HSE06-D3(BJ)//r2SCAN+rVV10 run on methylated amorphous SiO2 (a model of SiOCH), with 2.8 Si-CH3 and 1.4 OH per nm², tetrakis(ethylmethylamido)hafnium adsorbed, 1.45 nm² cell (remark: not checked against measurements; one patch of a glass that a learned potential made; the slab may have a lower form) finished: adsorption energy for molecular (undissociated) adsorption, negative if favourable = -1.19 eV
r2SCAN+rVV10 run on bare Ru(0001), HfCl4 adsorbed on a full inhibitor layer of pivalic acid (bound by tBuCOOH → C5H9O2* + ½ H2; 3.8 per nm²), less one molecule per cell,, 1.57 nm² cell (remark: not checked against measurements; it binds more strongly between the inhibitors) finished: adsorption energy for molecular (undissociated) adsorption, negative if favourable = -0.55 eV
r2SCAN+rVV10 run on amorphous Si3N4 with surface densities of 4.3 NH2 and 4.3 NH per nm², dicarbonyl(cyclopentadienyl)(ethyl)ruthenium adsorbed, A = 1.16 nm² per cell (remark: not checked against measurements; one patch of a glass that a learned potential made; the slab has a lower form) finished: adsorption energy for molecular (undissociated) adsorption, negative if favourable = -0.81 eV
optB88-vdW//r2SCAN+rVV10 run on clean W(110), tetrakis(dimethylamido)hafnium adsorbed on a full inhibitor layer of 2,2,6,6-tetramethyl-3,5-heptanedione (enol) (bound by Hthd → C11H19O2* + ½ H2; 1.3 per nm²), A = 1.48 nm² per cell (remark: not checked against measurements) finished: adsorption energy for molecular (undissociated) adsorption, negative if favourable = -1.08 eV
rev-vdW-DF2//r2SCAN+rVV10 run on chlorinated (-111) surface of monoclinic HfO2 with terminal and bridging Cl coverages of 2.3 and 6.9 nm⁻², respectively, bis(ethylcyclopentadienyl)ruthenium adsorbed, A = 1.31 nm² per cell (remark: not checked against measurements; includes the strain of a crowded layer) finished: adsorption energy for molecular (undissociated) adsorption, negative if favourable = -0.63 eV
rev-vdW-DF2//r2SCAN+rVV10 run on a-Al2O3 with a surface OH coverage of 7.2 per nm², 1-hexyne adsorbed, A = 1.11 nm² per cell (remark: not checked against measurements; includes a surface proton's move; one patch of a glass that a learned potential made; the slab has a lower form) finished: adsorption energy for molecular (undissociated) adsorption, negative if favourable = -0.75 eV